{"formula": "tetragonal YOCl", "sg": "P4/nmm", "case": "S substituting for Cl, -1.5% (001) epitaxial strain, dopant fraction 1/8", "xc": "revTPSS", "net spin moment of the cell [μB]": 1, "largest spin moment on one atom [μB]": 0.432}
{"formula": "CuPt-ordered InGaSb2", "sg": "R3m", "case": "neutral Ga-on-Sb antisite (next to 1 Ga and 3 In), 28-atom cell", "xc": "GGA-PBE", "remark": "doubtful", "net spin moment of the cell [μB]": 0.230, "largest spin moment on one atom [μB]": 0.019}